Compound  Space group  System  Functional  Result  experiment
IrAlTa₃Zr₃  R3  1/1 SL  DFT-r2SCAN  crystallographic density D_x 11.58 g/cm3; average nearest-neighbour interatomic distance 2.676 Å; length of lattice vector a 7.492 Å; unit-cell edge length c 9.162 Å; average nearest-neighbor distance around Ir (CN = 12) 2.949 Å; average nearest-neighbor distance around Al (CN = 12) 2.972 Å  -
W₄TaZrHf₂Si₄  Aem2  2/2 SL  DFT-r2SCAN  crystallographic density D_x 12.86 g/cm3; average nearest-neighbour interatomic distance 2.592 Å; length of lattice vector a 17.70 Å; b lattice parameter 5.082 Å; unit-cell edge length c 8.481 Å; average nearest-neighbor distance around Ta (CN = 15) 2.991 Å  -
Sn₂Ge₂SSe₃  Pm  2/2 SL  r²SCAN+rVV10  crystallographic density D_x 5.422 g/cm3; average nearest-neighbour interatomic distance 2.581 Å; length of lattice vector a 4.572 Å; b lattice parameter 3.913 Å; unit-cell edge length c 11.16 Å; cell angle beta (conventional cell) 90.01 deg  -
Ti₄CO₂N  P4/mmm  1/1 SL  DFT-r2SCAN  crystallographic density D_x 5.305 g/cm3; average nearest-neighbour interatomic distance 2.127 Å; length of lattice vector a 3.019 Å; unit-cell edge length c 8.567 Å; average nearest-neighbor distance around C (CN = 6) 2.130 Å; average nearest-neighbor distance around N (CN = 6) 2.145 Å  -
GaAlV₆  Pm3̄  1/1 SL  DFT-PBEsol  crystallographic density D_x 6.229 g/cm3; average nearest-neighbour interatomic distance 2.437 Å; length of lattice vector a 4.751 Å; average nearest-neighbor distance around Al (CN = 12) 2.653 Å; average nearest-neighbor distance around Ga (CN = 12) 2.659 Å  -
Rh2Cu3Ni3  Pmmm  1 + 1 superlattice  DFT-PBEsol  crystallographic density D_x 10.25 g/cm3; average nearest-neighbour interatomic distance 2.524 Å; length of lattice vector a 3.599 Å; b lattice parameter 3.612 Å; unit-cell edge length c 7.135 Å; average nearest-neighbor distance around Ni (CN = 12) 2.538 Å  -
Si₂Ge₂N₄SO  Cm  2/2 SL  DFT-HSE06  crystallographic density D_x 3.801 g/cm3; average nearest-neighbour interatomic distance 1.778 Å; length of lattice vector a 5.580 Å; b lattice parameter 9.633 Å; unit-cell edge length c 9.933 Å; cell angle beta (conventional cell) 90.71 deg  -
Sr₄Ag₄AsPBi₂  P3m1  2/2 SL  DFT-PBEsol  crystallographic density D_x 6.890 g/cm3; average nearest-neighbour interatomic distance 2.901 Å; length of lattice vector a 4.661 Å; unit-cell edge length c 33.45 Å; average nearest-neighbor distance around P (CN = 3) 2.694 Å; average nearest-neighbor distance around As (CN = 3) 2.695 Å  -
In₂Pd₂Co₂TiHf  P4/nmm  2/2 SL  DFT-PBEsol  crystallographic density D_x 10.68 g/cm3; average nearest-neighbour interatomic distance 2.647 Å; length of lattice vector a 4.265 Å; unit-cell edge length c 13.45 Å; average nearest-neighbor distance around Hf (CN = 13) 2.866 Å; average nearest-neighbor distance around Ti (CN = 13) 2.813 Å  -
fluorite-type SnO₂  Fm3̄m  -  DFT-HSE06  crystallographic density D_x 7.784 g/cm3; average nearest-neighbour interatomic distance 2.186 Å; length of lattice vector a 5.048 Å; average nearest-neighbor distance around Sn (CN = 8) 2.186 Å  SnO2 (cassiterite, P42/mnm): density = 6.9 g/cm³ (average for mineral)
TaLaO₄  P2/c  -  DFT-HSE06  crystallographic density D_x 7.727 g/cm3; average nearest-neighbour interatomic distance 2.001 Å; length of lattice vector a 5.312 Å; b lattice parameter 5.722 Å; unit-cell edge length c 5.467 Å; cell angle beta (conventional cell) 96.76 deg  -
Y₂Si₃Ge₃  Amm2  1/1 SL  DFT-r2SCAN  crystallographic density D_x 5.018 g/cm3; average nearest-neighbour interatomic distance 2.548 Å; length of lattice vector a 3.825 Å; b lattice parameter 3.943 Å; unit-cell edge length c 21.07 Å; average nearest-neighbor distance around Ge (CN = 2) 2.545 Å  -
Fe4Ni2AlGa  P-4m2  1 + 1 superlattice  DFT-PBEsol  crystallographic density D_x 8.004 g/cm3; average nearest-neighbour interatomic distance 2.451 Å; length of lattice vector a 4.005 Å; unit-cell edge length c 5.658 Å; average nearest-neighbor distance around Ga (CN = 8) 2.453 Å; average nearest-neighbor distance around Al (CN = 8) 2.451 Å  -
Nb4FeCu  P4/mbm  2 + 2 superlattice  DFT-r2SCAN  crystallographic density D_x 8.634 g/cm3; average nearest-neighbour interatomic distance 2.577 Å; length of lattice vector a 6.141 Å; unit-cell edge length c 10.02 Å; average nearest-neighbor distance around Fe (CN = 10) 2.597 Å; average nearest-neighbor distance around Cu (CN = 10) 2.614 Å  -
LuYSrH₈  Pmmm  1/1 SL  DFT-r2SCAN  crystallographic density D_x 3.822 g/cm3; average nearest-neighbour interatomic distance 2.200 Å; length of lattice vector a 5.135 Å; b lattice parameter 5.230 Å; unit-cell edge length c 5.816 Å; average nearest-neighbor distance around Y (CN = 8) 2.222 Å  -
NbTaTi₆  Pmm2  1/1 SL  DFT-r2SCAN  crystallographic density D_x 6.676 g/cm3; average nearest-neighbour interatomic distance 2.766 Å; length of lattice vector a 4.715 Å; b lattice parameter 5.629 Å; unit-cell edge length c 5.259 Å; average nearest-neighbor distance around Nb (CN = 12) 2.930 Å  -
CdMgSe₂  P4/mmm  -  DFT-r2SCAN  crystallographic density D_x 5.582 g/cm3; average nearest-neighbour interatomic distance 2.797 Å; length of lattice vector a 3.956 Å; unit-cell edge length c 5.601 Å; average nearest-neighbor distance around Se (CN = 6) 2.798 Å  -
RbO  Cmce  -  DFT-r2SCAN  crystallographic density D_x 3.808 g/cm3; average nearest-neighbour interatomic distance 2.167 Å; length of lattice vector a 7.087 Å; b lattice parameter 7.307 Å; unit-cell edge length c 6.835 Å; average nearest-neighbor distance around Rb (CN = 6) 2.843 Å  RbO (orthorhombic, Immm): density = 3.65 g/cm³
SnInTi₆  P2₁/m  2/2 SL  DFT-r2SCAN  crystallographic density D_x 6.018 g/cm3; average nearest-neighbour interatomic distance 2.836 Å; length of lattice vector a 5.270 Å; b lattice parameter 4.779 Å; unit-cell edge length c 11.41 Å; cell angle beta (conventional cell) 90.04 deg  -
Zr₂Hf₂C₃S  Cmmm  1/1 SL  DFT-r2SCAN  crystallographic density D_x 9.056 g/cm3; average nearest-neighbour interatomic distance 2.344 Å; length of lattice vector a 6.872 Å; b lattice parameter 9.610 Å; unit-cell edge length c 3.374 Å; average nearest-neighbor distance around Hf (CN = 6) 2.408 Å  -
WMoCa₂O₈  P2/c  2/2 SL  DFT-r2SCAN  crystallographic density D_x 5.172 g/cm3; average nearest-neighbour interatomic distance 1.898 Å; length of lattice vector a 5.249 Å; b lattice parameter 11.38 Å; unit-cell edge length c 5.247 Å; cell angle beta (conventional cell) 90.04 deg  -
PdNiSc₂  P4/mmm  3/3 SL  DFT-PBEsol  crystallographic density D_x 6.464 g/cm3; average nearest-neighbour interatomic distance 2.762 Å; length of lattice vector a 3.195 Å; unit-cell edge length c 19.25 Å; average nearest-neighbor distance around Pd (CN = 8) 2.812 Å; average nearest-neighbor distance around Ni (CN = 8) 2.731 Å  -
KCsCAs₂  C2/m  4/4 SL  DFT-HSE06  crystallographic density D_x 2.971 g/cm3; average nearest-neighbour interatomic distance 2.335 Å; length of lattice vector a 7.484 Å; b lattice parameter 7.321 Å; unit-cell edge length c 27.25 Å; cell angle beta (conventional cell) 91.68 deg  -
ScInTeSe  Pm  1 + 1 superlattice  DFT-r2SCAN  crystallographic density D_x 5.725 g/cm3; average nearest-neighbour interatomic distance 2.893 Å; length of lattice vector a 7.489 Å; b lattice parameter 4.027 Å; unit-cell edge length c 7.511 Å; cell angle beta (conventional cell) 110.2 deg  -